Simulation summary

Within BEEF-vdW, TiZr₂HfSe₈ (C2/m, #12) (remark: doubtful: it includes the strain energy of another functional's geometry) is found to have an excess enthalpy over a mechanical mixture of R3̄m Hf₃TiSe₈ and R3̄m Zr₃TiSe₈ of 0.250 meV atom⁻¹.